Calculated properties

r2SCAN meta-GGA gives K2WF6 [P-62m] a calculated band gap of 0.00 eV.

rVV10 gives LuOBr (lutetium oxide bromide) [Pmmn] a calculated band gap of 3.95 eV.

HSE12s gives ScPtCuSn [F-43m] a calculated band gap of 0.00 eV.

DFT-LDA predicts that ScTa3O9 [Pnma] has a calculated band gap of 2.63 eV.

GW (G₀W₀@HSE06) predicts that LiZn2ScO4 [I-4] has a calculated band gap of 5.31 eV.

TASK gives CrCo4Ga3 [P4/mmm] (at p = 4 GPa) a calculated band gap of 0.00 eV.

r2SCAN meta-GGA predicts that W3ReMn8 [P3m1] has a calculated band gap of 0.00 eV.

HSE06 hybrid DFT gives InF (indium(I) fluoride) [Fm-3m] a calculated band gap of 1.57 eV.

HSE06 hybrid DFT gives BaSBr [C2/m] a calculated band gap of 2.83 eV.

HSE06 hybrid DFT gives SrRh2SiGe [Fmm2] (Fmm2 order) a calculated band gap of 0.00 eV.

r2SCAN meta-GGA predicts that LiSnNO [Pmmn] has a calculated band gap of 1.74 eV.

DFT (PBEsol) gives Ca3Ni8Cd [R3m] (at p = 5 GPa) a calculated band gap of 0.00 eV.

r2SCAN meta-GGA predicts that Co6BGa2 [P-62m] (spin-unpolarized) has a calculated band gap of 0.00 eV.

LDA (VWN) predicts that Ag2Sn3Pb [Pn-3m] has a calculated band gap of 0.00 eV.

B1WC predicts that Pb3CdSe4 [Amm2] (on the lattice of Pb3CdS4) has a calculated band gap of 0.51 eV.

SG4 gives WTa2Si2C5 [R3m] (at the lattice parameters of WTi2Si2C5) a calculated band gap of 0.00 eV.

DFT-LDA predicts that SiO2 [Cc] has a calculated band gap of 5.46 eV. In the lab, SiO2 (amorphous, fused silica) shows a band gap of 8.9 eV.

CAM-B3LYP gives B-tantalum(V) oxide [C2/c] (+1.5% uniaxial strain parallel to [100]) a calculated band gap of 7.71 eV. In the lab, unstrained Ta2O5 (phase not stated) shows a band gap of 3.9 eV.

SCAN predicts that Cd2LaInSi [I4mm] has a calculated band gap of 0.00 eV.

DFT-LDA predicts that PbSn2MgS4 [P2/m] has a calculated band gap of 0.00 eV.

HSE06+D3 predicts that Hf2PtSe3Te3 [Cm] (+0.8% uniaxial strain parallel to [100]) has a calculated band gap of 0.76 eV.

non-SCC DFTB+LJ (tight binding) gives C10H12N2 [P21/c] (at p = 0.5 GPa) a calculated band gap of 5.68 eV.

DFT (PBEsol) gives B20 chromium monogermanide [P213] (uniaxially strained by +1.5% along [111], zero transverse strain) a calculated band gap of 0.00 eV.

HISS predicts that LaAu2Si2 [P4/nmm] has a calculated band gap of 0.00 eV.

HSE06 hybrid DFT gives Pb2MgSe3 [Immm] ((001) biaxial strain, ε = +1%) a calculated band gap of 1.15 eV.

SOGGA11 predicts that Cd3Hg2S3Te2 [I-4m2] has a calculated band gap of 0.81 eV.

DFT (PBEsol) gives MgIn2O4 (magnesium indate) [Cmce] (at the lattice parameters of MgLa2O4) a calculated band gap of 0.17 eV.

HSE03 predicts that Zr3W2 [I4/mmm] (+0.8% uniaxial strain parallel to [001]) has a calculated band gap of 0.00 eV.

evGW@r2SCAN gives Ge3AsO4F3 [P1] a calculated band gap of 7.06 eV.

r2SCAN0 predicts that In6GaAs7 [R3] has a calculated band gap of 1.34 eV.

HSE06 hybrid DFT predicts that LiAg2TaSe4 [I-4] has a calculated band gap of 2.00 eV.

PBEsol+D3(BJ) gives In6AlSb7 [R3m] (+1.5% uniaxial strain along [1-100], other dimensions held) a calculated band gap of 0.00 eV.